r2SCAN+rVV10 gives an individual W ad-atom on W(110) whose topmost layer has one in four atoms replaced by Pd (remark: the added element's arrangement is assumed) a closest W separation at the energetically most favourable adsorption site of 2.42 Å, a height above the topmost atom of the clean surface at the most stable adsorption site of 1.73 Å, a net Bader charge at the lowest-energy adsorption site of -0.09 e and an unsigned Hirshfeld spin moment of the adatom in its ground-state adsorption site of 0.00 μ_B.